monoclinic Sc(SO4)(OH) (C2/c, no. 15)
functional: r2SCAN with spin–orbit coupling
spin splitting ΔE_VB: 0.00 meV
spin-splitting coefficient α_VB: 0.00 eV Å
conduction-band spin splitting: 0.00 meV
conduction-band spin-splitting coefficient α: 0.00 eV Å

triclinic YAsSe4 (P-1, no. 2)
functional: r2SCAN with spin–orbit coupling
spin splitting ΔE_VB: 0.00 meV
spin-splitting coefficient α_VB: 0.00 eV Å
conduction-band spin splitting: 0.00 meV
conduction-band spin-splitting coefficient α: 0.00 eV Å